Computed values

Formula	Symmetry	Theory	Result
Sr2YRuO6	No. 225	r²SCAN	mean Bader basin volume V_Bader of Sr 17.5 Å3; mean Bader basin volume V_Bader of Y 11.3 Å3; mean Bader basin volume V_Bader of Ru 9.4 Å3; mean Bader basin volume V_Bader of O 13.9 Å3
MnZn2	No. 189	r²SCAN	mean Bader basin volume V_Bader of Mn 13.3 Å3; mean Bader basin volume V_Bader of Zn 14.6 Å3
KYbS2	No. 166	r²SCAN	mean Bader basin volume V_Bader of K 20.9 Å3; mean Bader basin volume V_Bader of Yb 14.6 Å3; mean Bader basin volume V_Bader of S 32.8 Å3
BaSrZn2Ga2	P-3m1	r²SCAN	mean Bader basin volume V_Bader of Ba 29.8 Å3; mean Bader basin volume V_Bader of Sr 20.1 Å3; mean Bader basin volume V_Bader of Zn 24.9 Å3; mean Bader basin volume V_Bader of Ga 30.4 Å3
C8H6N2O	No. 14	r2SCAN+rVV10	mean Bader basin volume V_Bader of C 9.7 Å3; mean Bader basin volume V_Bader of H 5.6 Å3; mean Bader basin volume V_Bader of O 18.1 Å3; mean Bader basin volume V_Bader of N 14.4 Å3
BaY4Si5O17	No. 11	r²SCAN	mean Bader basin volume V_Bader of Ba 25.2 Å3; mean Bader basin volume V_Bader of Y 12.8 Å3; mean Bader basin volume V_Bader of Si 2.8 Å3; mean Bader basin volume V_Bader of O 16.0 Å3
Fe3Co2	No. 139	r²SCAN	mean Bader basin volume V_Bader of Fe 11.2 Å3; mean Bader basin volume V_Bader of Co 11.9 Å3
MgV8O20	No. 6	r2SCAN+U+rVV10	mean Bader basin volume V_Bader of Mg 5.0 Å3; mean Bader basin volume V_Bader of V 7.0 Å3; mean Bader basin volume V_Bader of O 14.7 Å3
Nb12ZnGa3	Pmmm	r²SCAN	mean Bader basin volume V_Bader of Nb 17.1 Å3; mean Bader basin volume V_Bader of Zn 16.0 Å3; mean Bader basin volume V_Bader of Ga 17.6 Å3
LuCoSn	No. 62	r²SCAN	mean Bader basin volume V_Bader of Lu 15.7 Å3; mean Bader basin volume V_Bader of Co 17.4 Å3; mean Bader basin volume V_Bader of Sn 26.4 Å3
RbSrUBr6	No. 163	r2SCAN+U	mean Bader basin volume V_Bader of Rb 30.9 Å3; mean Bader basin volume V_Bader of Sr 19.8 Å3; mean Bader basin volume V_Bader of U 23.0 Å3; mean Bader basin volume V_Bader of Br 46.3 Å3
KTlBaCl6	No. 163	r2SCAN+rVV10	mean Bader basin volume V_Bader of K 21.7 Å3; mean Bader basin volume V_Bader of Tl 17.6 Å3; mean Bader basin volume V_Bader of Ba 28.6 Å3; mean Bader basin volume V_Bader of Cl 35.8 Å3
Pt2CuAu	No. 166	r²SCAN	mean Bader basin volume V_Bader of Pt 16.6 Å3; mean Bader basin volume V_Bader of Cu 10.8 Å3; mean Bader basin volume V_Bader of Au 16.1 Å3
RaAg6F12	No. 166	r²SCAN	mean Bader basin volume V_Bader of Ag 16.4 Å3; mean Bader basin volume V_Bader of Ra 24.9 Å3; mean Bader basin volume V_Bader of F 13.2 Å3
Sc4Pt	No. 87	r²SCAN	mean Bader basin volume V_Bader of Sc 18.6 Å3; mean Bader basin volume V_Bader of Pt 35.1 Å3
ThCoGe	Cmcm	r²SCAN	mean Bader basin volume V_Bader of Th 22.4 Å3; mean Bader basin volume V_Bader of Co 16.5 Å3; mean Bader basin volume V_Bader of Ge 20.8 Å3
CaAu4Ga2	No. 139	r²SCAN	mean Bader basin volume V_Bader of Ca 12.9 Å3; mean Bader basin volume V_Bader of Au 22.4 Å3; mean Bader basin volume V_Bader of Ga 14.0 Å3
Nb2VRu	No. 123	r²SCAN	mean Bader basin volume V_Bader of Nb 15.6 Å3; mean Bader basin volume V_Bader of V 12.6 Å3; mean Bader basin volume V_Bader of Ru 19.0 Å3
KPt5Ge2	No. 71	r²SCAN	mean Bader basin volume V_Bader of K 16.5 Å3; mean Bader basin volume V_Bader of Pt 19.9 Å3; mean Bader basin volume V_Bader of Ge 12.9 Å3
orthorhombic Ga2Se3	No. 44	r2SCAN+rVV10	mean Bader basin volume V_Bader of Ga 14.6 Å3; mean Bader basin volume V_Bader of Se 31.3 Å3
Hg3GaAsSCl4	No. 186	r2SCAN+rVV10	mean Bader basin volume V_Bader of Hg 27.8 Å3; mean Bader basin volume V_Bader of Ga 10.6 Å3; mean Bader basin volume V_Bader of As 26.3 Å3; mean Bader basin volume V_Bader of S 25.9 Å3; mean Bader basin volume V_Bader of Cl 30.7 Å3
WCrB	No. 62	r²SCAN	mean Bader basin volume V_Bader of W 13.6 Å3; mean Bader basin volume V_Bader of Cr 9.1 Å3; mean Bader basin volume V_Bader of B 9.3 Å3
BaIrPdIn2	No. 129	r²SCAN	mean Bader basin volume V_Bader of Ba 25.9 Å3; mean Bader basin volume V_Bader of Ir 29.6 Å3; mean Bader basin volume V_Bader of Pd 23.7 Å3; mean Bader basin volume V_Bader of In 20.7 Å3
CaLaZn4	Imm2	r²SCAN	mean Bader basin volume V_Bader of Ca 14.8 Å3; mean Bader basin volume V_Bader of La 24.2 Å3; mean Bader basin volume V_Bader of Zn 22.6 Å3